With r2SCAN ΔSCF on r2SCAN+rVV10 geometries, we obtain for a surface O atom (bonded to 3 Hf; 2.7 Å below the surface's top heavy atom; one of 12 alike) of non-crystalline HfO$_2$ carrying 6.7 fluorine atoms per nm² of surface (remark: its lab check passed, but had no case like this; one small patch, and a learned potential made the glass; the surface is metastable, as it has a lower form) an O 1s binding energy (referenced to the vacuum level, calibrated to one measured line) of 535.73 eV, an O 1s BE shift from the substrate signal of 0.10 eV, a ΔBE_initial(O 1s) vs. substrate peak of 0.05 eV and an O 1s XPS shift due to final-state effects, measured from the substrate's own peak of 0.05 eV.